FeH5Li3 (Imm2) was studied in DFT (r2SCAN), where its net magnetic moment equals 0.0 μB/atom. Within hybrid DFT (HSE06), CaEuF4 (I41/amd) is found to have a theoretical band gap of 2.7 eV. LuCuTe2 (P3m1) was studied in hybrid DFT (HSE06), where its theoretical least direct gap equals 2.18 eV. Within r2SCAN+U, Fe3O12Sr4Zr (P4/mbm) is found to have a largest atomic moment of 3.59 μB, a magnetisation of 0.58 T, a size of the spin polarisation at Fermi level of 99 % and a lead of parallel spins over the best other order of 4 meV per magnetic atom. Cs3PaS4 (Pnma) was studied in r2SCAN+rVV10, where its net magnetic moment equals 0.0 μB/atom. CuGaY2 (Amm2) was studied in DFT (r2SCAN), where its formation energy equals -0.5 eV/atom. Cl8H2NSb (C2) was studied in r2SCAN+D4, where its net magnetic moment equals 0.0 μB/atom. Within hybrid DFT (HSE06), HfZnGeO (P4/nmm) is found to have a theoretical band gap of 0.0 eV. GeHfTe4 (Cmc21) was studied in r2SCAN+rVV10, where its theoretical excess of a free layer's least direct gap over its band gap equals 0.00 eV, its depth of a free layer's highest filled level below the vacuum's equals 4.93 eV, its step in the vacuum level across a free layer equals 0.00 eV, its theoretical excess of a free layer's band gap over the crystal's equals 0.52 eV and its net moment of a free layer equals 0 μB per nm². Within DFT (r2SCAN), B2CoMo2 (Immm) is found to have a density of 8.93 g/cm³, an energy above competing phases of -8 meV/atom, a cohesive energy of 6.13 eV/atom and a states at Fermi level of 0.52 per eV per atom. Al2Ge2La (P-3m1) was studied in DFT (r2SCAN), where its density equals 4.99 g/cm³, its energy above competing phases equals -34 meV/atom, its cohesive energy equals 4.32 eV/atom and its states at Fermi level equals 0.35 per eV per atom. When PdS (P42/m) is measured, the band gap is 1.6 eV (approximate, n-type). vysotskite (palladium sulfide) (P42/m) was studied in DFT (r2SCAN), where its theoretical least direct gap equals 0.30 eV. Within DFT (r2SCAN), Mn2SbSn (Pmmn) is found to have a largest atomic moment of 3.72 μB, a magnetisation of 0.96 T, a size of the spin polarisation at Fermi level of 19 % and a lead of parallel spins over the best other order of 93.2 meV per magnetic atom. When Ir3Ta (Pm-3m) is measured, the density is 20.6 g/cm³ (approximate). Cu3Au-type Ir3Ta was studied in DFT (r2SCAN), where its density equals 21.24 g/cm³, its energy above competing phases equals -160 meV/atom, its cohesive energy equals 8.08 eV/atom and its states at Fermi level equals 0.28 per eV per atom. CuGe2Hf (P4/nmm) was studied in DFT (r2SCAN), where its formation energy equals -0.4 eV/atom. HgO5TeTl3 (P-1) was studied in r2SCAN+rVV10, where its density equals 9.33 g/cm³, its energy above competing phases equals 22 meV/atom and its cohesive energy equals 3.34 eV/atom. Cl2CsI4Nb (C2) was studied in DD-r2SCANH with spin-orbit coupling, where its excess of the least direct gap over the band gap by DD-r2SCANH equals 0.07 eV. BP2S2U5 (R-3m) was studied in DFT (r2SCAN), where its volume equals 22 Å³/atom. Hg9Te7 (P3m1) was studied in DFT (r2SCAN), where its volume equals 35 Å³/atom. CsLa2NaO4 (Pm) was studied in r2SCAN+rVV10, where its shear modulus equals 27 GPa and its Young's modulus equals 69 GPa. Within r2SCAN+rVV10, BIO3Sn2 (P321) is found to have a volume of 21 Å³/atom. Mo2CH (P-3m1) was studied in DFT (r2SCAN), where its formation energy equals 0.0 eV/atom. Li3Mg2O6Os (Fddd) was studied in DFT (r2SCAN), where its net magnetic moment equals 0.0 μB/atom. Within r2SCAN+rVV10, Cd2Cl6InK (Fm-3m) is found to have a volume of 27 Å³/atom.